Simulation summary

Q: What does r2SCAN+rVV10 give for cubic Nb3Sn(111) on top of fcc Co(111)?
A: The separation work is 3.60 J/m^2, the shortest interfacial contact distance is 2.38 angstrom and the contact potential difference (CPD) is -1.46 eV.

Q: What does r2SCAN+rVV10 give for monoclinic Ir4Si5(001) on top of hexagonal YCuO2(10-10) (remark: this method failed a lab check: work of separation)?
A: The separation work is 2.10 J/m^2.

Task: estimate the r2SCAN+rVV10 result for cubic HfB12(100) on top of monoclinic TaON(100) (remark: this method failed a lab check: work of separation).
Answer: separation work 2.35 J/m^2

Task: estimate the r2SCAN+rVV10 result for rhombohedral CdCN2(01-12) on top of hexagonal WSe2(0001).
Answer: separation work 0.373 J/m^2, shortest interfacial contact distance 3.12 angstrom and interfacial dipole energy 0.0667 eV

Q: What does r2SCAN+rVV10 give for fcc Pb(110) on top of cubic La2O3(110) (remark: this method failed a lab check: work of separation)?
A: The separation work is 0.628 J/m^2.

Task: estimate the r2SCAN+rVV10 result for trigonal SrMg2Sb2(0001) on top of tetragonal CuGaSe2(110).
Answer: separation work 0.674 J/m^2, shortest interfacial contact distance 2.50 angstrom and interfacial dipole energy -1.32 eV

Q: What does r2SCAN+rVV10 give for P4/mbm Hf3Ge2(100) on Fm-3m Cu(100)?
A: The separation work is 3.24 J/m^2, the shortest interfacial contact distance is 2.42 angstrom and the contact potential difference (CPD) is -1.19 eV.

Task: estimate the r2SCAN+rVV10 result for loellingite FeAs2(010) on top of orthorhombic Ba3P4(010), coincidence cell 3.
Answer: separation work 0.980 J/m^2, shortest interfacial contact distance 2.31 angstrom and interfacial dipole energy 2.36 eV

Q: What does r2SCAN+rVV10 give for cubic MgRh2O4(111) on top of hexagonal MoTe2(0001)?
A: The separation work is 1.05 J/m^2, the shortest interfacial contact distance is 2.54 angstrom and the interfacial dipole energy is -0.632 eV.

Q: What does r2SCAN+rVV10 give for trigonal Ag2F(01-11) on top of cubic CdSe(110), coincidence cell 2 (remark: this method failed a lab check: work of separation)?
A: The separation work is 0.844 J/m^2.

Q: What does r2SCAN+rVV10 give for Pm-3m Sr3SnO(111) on P63/mmc Tb(0001)?
A: The separation work is 2.06 J/m^2, the shortest interfacial contact distance is 2.43 angstrom and the contact potential difference (CPD) is 0.277 eV.

Q: What does r2SCAN+rVV10 give for cubic LuS(100) on top of cubic Cu3Au(100)?
A: The separation work is 2.25 J/m^2, the shortest interfacial contact distance is 2.89 angstrom and the contact potential difference (CPD) is -2.50 eV.

Q: What does r2SCAN+rVV10 give for rhombohedral KPrS2(0001) on top of hexagonal Li3P(0001)?
A: The separation work is 0.509 J/m^2, the shortest interfacial contact distance is 2.52 angstrom and the interfacial dipole energy is -2.51 eV.

Q: What does r2SCAN+rVV10 give for tetragonal Ba2ZrO4(001) on top of L-Mg2NF(001)?
A: The separation work is 1.60 J/m^2, the shortest interfacial contact distance is 2.01 angstrom and the interfacial dipole energy is -1.69 eV.

Q: What does r2SCAN+rVV10 give for cubic ScAs(100) on top of orthorhombic Ag3Sn(001)?
A: The separation work is 0.902 J/m^2, the shortest interfacial contact distance is 2.59 angstrom and the contact potential difference (CPD) is -0.0677 eV.

Task: estimate the r2SCAN+rVV10 result for cubic ThN(100) on top of cubic ZnS(110) (remark: this method failed a lab check: work of separation).
Answer: separation work 1.33 J/m^2